rhombohedral WCuAl₁₀ [R3̄, no. 148]
functional: revTPSS
density of states within about 0.4 eV of the Fermi energy: 0.480 states/eV per atom